Calculated properties

DFT-PBEsol run on Lu2YFr3S6 [#12] finished: static k value = 13.7
DFT-PBEsol run on Hf3Ba2O8 [#12] finished: static k value = 15.5
DFT-PBEsol run on BaS2 [#15] finished: static k value = 10.3
DFT-PBEsol run on AgAlTe2 [I-42d] (remark: doubtful) finished: static k value = 10.9